r2SCAN+rVV10 run on clean Si(001)-2×1, band of the P-H stretch of PH2 bonded to Si (2 modes per cell) at the reacting site after the step PH3(g) → PH2* + H* (at the two atoms of one dimer (bare Si and bare C)), 2.4 nm² cell (remark: the product may have lower forms) finished: position of the band's lowest-lying mode in the harmonic approximation = 2343 cm^-1, harmonic vibrational frequency of the band's highest mode = 2377 cm^-1
r2SCAN+rVV10 run on α-cristobalite SiO2(101) with 4.9 single silanols per nm², band of the Si-O stretch of OH bonded to Si (mixed with the bend of OH bonded to Si; motion of the slab's own bonds; 4 modes per cell) at the reacting site before the step O-H* + RuCp2 → O-Ru(C5H5)* + CpH, 1.6 nm² cell (remark: such values missed their lab check in r2SCAN+rVV10) finished: position of the band's lowest-lying mode in the harmonic approximation = 891 cm^-1, harmonic vibrational frequency of the band's highest mode = 952 cm^-1
r2SCAN+rVV10 run on β-Si3N4(0001) with 6.0 NH2 and 6.0 NH per nm², band of the Si-N stretch of NH2 bonded to Hf and Si (mixed with the motion of the slab's own bonds; 4 modes per cell) at the reacting site after the step N-H* + Hf(OMe)4 → N-Hf(OMe)3* + MeOH, 1.5 nm² cell (remark: such values missed their lab check in r2SCAN+rVV10; the product may have lower forms) finished: position of the band's lowest-lying mode in the harmonic approximation = 792 cm^-1, harmonic vibrational frequency of the band's highest mode = 838 cm^-1, harmonic frequency ω seen with the IR field perpendicular to the surface plane = 835 cm^-1, ν̃_harm for in-plane polarised light = 816 cm^-1
r2SCAN+rVV10 run on Ge(100)-2×1 saturated with one OH and one H per dimer (OH groups aligned on one side of the row), band of the antisymmetric C-H stretch of CH3 bonded to C (6 modes per cell) at the reacting site after the step O-H* + Hf(NEtMe)4 → O-Hf(NEtMe)3* + HNEtMe, in-plane cell area of 1.3 nm² (remark: the product may have lower forms) finished: position of the band's lowest-lying mode in the harmonic approximation = 3057 cm^-1, harmonic vibrational frequency of the band's highest mode = 3097 cm^-1, harmonic frequency ω seen with the IR field perpendicular to the surface plane = 3077 cm^-1, ν̃_harm for in-plane polarised light = 3092 cm^-1